DFT (PBEsol) gives ordered Zr₀.₅Ti₀.₅S₂ (space group Imma, #74) an energy of mixing from TiS2 and ZrS2 in the Fd-3m structure of 14.00 meV/atom. PET-OMAD-S (machine-learned potential) predicts that ZrTi3S8 (space group R-3m) (remark: doubtful: the cell and its end members may not have kept one structure) has an energy of mixing from TiS2 and ZrS2 in the Fd-3m structure of 10.12 meV/atom. WC gives ordered Zr₀.₇₅Ti₀.₂₅S₂ (space group R3̄m, #166) (remark: doubtful: the cell and its end members may not have kept one structure) an energy of mixing from TiS2 and ZrS2 in the Fd-3m structure of 8.349 meV/atom.